interface of InAlN (In content 18.75%) with AlN, pseudomorphic on AlN(0001); HSE06 with spin–orbit coupling (remark: this method failed a lab check: barrier for holes); VBO (In0.1875Al0.8125N relative to AlN) 0.426 eV
SrRuSbO6 [No. 162], random alloy; DFT-r2SCAN; average magnitude of the local Ru spin moment (atomic spheres) 1.48 μ_B; average magnitude of the local O spin moment (atomic spheres) 0.05 μ_B
Hf2La2O7 pyrochlore, nitrogen at the oxygen position (N_{O}), Wyck. 8a, frac. coords. 0.12 0.12 0.12, most defect-favoring growth limit; r²SCAN with HSE06 band edges; charge-state +2 formation energy (EF at the VB maximum) -0.24 eV; charge-state 0 formation energy (EF at the VB maximum) 2.57 eV
Mn2CrSi6 [No. 21]; r²SCAN with spin–orbit coupling; MAE per unit volume 0.091 MJ/m³; MCA energy 0.030 meV per magnetic atom
CuBaAs [No. 194], holes; r²SCAN with spin–orbit coupling (remark: The undoped crystal's own electrons and holes change the coefficient by 10 μV/K or more up to 10²⁰ per cm³ at 300 K, up to 10²⁰ at 600 K and up to 10²⁰ at 900 K, and the second set's often at heavier doping and lower temperature too. Those values, of which some even have their sign reversed, hang on the overlap, and on giving electrons and holes the same relaxation time. r2SCAN can close a real gap. HSE06 gives these bands a gap of 0.10 eV); S at carrier concentration 1e+19 cm⁻³ and T = 600 K 7 μV/K
AuPd2Mo [No. 123]; DFT-r2SCAN; absolute value of the nuclear quadrupole coupling constant of palladium 5.83 MHz; highest-frequency Pd NQR line 1.75 MHz; principal EFG component Vzz at the Au site 10.6 ×10²¹ V/m²; Au quadrupolar asymmetry parameter ηQ 0.00; absolute value of the nuclear quadrupole coupling constant of gold 140 MHz; highest-frequency Au NQR line 70.0 MHz
CuPt6Fe5 [No. 65]; r²SCAN with spin–orbit coupling; orbital moment μL of Cu for spins parallel to the a axis -0.004 μ_B
SnPt2Pu2 [No. 127]; DFT-r2SCAN; principal EFG component Vzz at the Pt site 29.4 ×10²¹ V/m²; Pt quadrupolar asymmetry parameter ηQ 0.23
CaNb3O8 [Cm]; DFT-r2SCAN; Ca RMS displacement per axis at 0 K 0.045 Å; Nb RMS displacement per axis at 0 K 0.034 Å; O RMS displacement per axis at 0 K 0.061 Å
IrNi3Ca2Sb4 [No. 115]; DFT-r2SCAN; absolute value of the nuclear quadrupole coupling constant of iridium 159 MHz; highest-frequency Ir NQR line 79.3 MHz
PtPd3Ni2 [No. 12]; r²SCAN with spin–orbit coupling; MAE per unit volume 1.25 MJ/m³; MCA energy 0.32 meV per magnetic atom; anisotropy field 7.3 T; κ (magnetic hardness) 2.92; theoretical maximum energy product 37 kJ/m³
Ga(010)/monolayer GaS contact; r²SCAN+rVV10; E_vac(with sheet) − E_vac(without sheet) -0.064 eV